MS2 gives a Sb-on-Se substitution (Sb_Se) in trigonal ordered Hg0.5Zn0.5S0.5Se0.5 in No. 156 (1 out of 9) (remark: doubtful: the moment doesn't fit the electron count, so bands are partly filled on this k-mesh) a total magnetic moment per cell of 0.500 μ_B and a maximum site-projected spin moment of 0.096 μ_B.
PBE+D3(BJ) predicts that an As-on-Se substitution (As_Se) in trigonal Sn3S4Se2 in No. 164 (1 out of 8) (remark: doubtful) has a total magnetic moment per cell of 0.238 μ_B and a maximum site-projected spin moment of 0.053 μ_B.